DFT results

crystal  symmetry  system  theory  remark  result
BaSbO2Cl  Cmcm  (100) surface, 11.6 Å film  HSE  -  VBM depth below vacuum 5.61 eV
Ti4Rh4As3P  P-43m  -  vdW-DF3-opt2  -  mh* (harmonic average over directions) 0.590 m_e; energy of mixing ΔE_mix (reference states: TiRhAs and TiRhP, both in space group F-43m) 3.435 meV per atom
Ti4Pt3 intermetallic  R-3, no. 148  Mn_Ti (site 2 of 3), site fraction 1/16  GGA-PBEsol  -  density of electronic states g(E) within roughly 0.4 eV on either side of the Fermi level 0.973 states/eV per atom; spin polarisation near the Fermi level 0.73 %; net magnetic moment of the simulation cell (spin only) 0.470 Bohr magnetons; largest single-site spin moment (m_max) 1.428 Bohr magnetons
TaW2Mo8 intermetallic  C2/m, no. 12  (110)-oriented surface, 4.1 Å thick  EAM (force field)  -  specific surface energy 2.69 J/m2
tin telluride Sn2Te3  R-3m, no. 166  nanosheet, N = 2 layers  r2SCAN+rVV10+SOC  -  work function φ 4.88 eV
In7P6As  P1, no. 1  V_In^0 (site 1 of 7), supercell of 28 atoms  HSE  -  calculated largest gap near EF 0.986 eV; calculated E_LUMO − E_HOMO 0.000 eV
calcium iron silicide CaFe2Si2  I4/mmm, no. 139  (101)-oriented surface, 7.2 Å thick  MACE-MPA-0 (machine-learned potential)  -  specific surface energy 1.62 J/m2
HfTeHI  R3m, no. 160  nanosheet, thickness 1 layer  HISS+SOC  -  calculated electronic band gap 2.37 eV
GaPSe4  P-42c, no. 112  -  DD-RSH-CAM  -  calculated largest gap near EF 2.707 eV; calculated E_LUMO − E_HOMO 2.707 eV
Bi5SbSe3Te6  -  sheet  DFT-LDA  doubtful  EA 5.04 eV
ordered Hf0.75Zr0.25Se0.75Te1.25  P3m1, no. 156  I_Te (site 1 of 5), site fraction 1/20  PET-MAD-S 1.6 (machine-learned potential)  doubtful: it includes the strain energy of another functional's geometry  substitution energy -0.41 eV
Ag5Cu3 intermetallic  P4/mmm, no. 123  -  DFT-LDA  -  density of electronic states g(E) within roughly 0.4 eV on either side of the Fermi level 0.292 states/eV per atom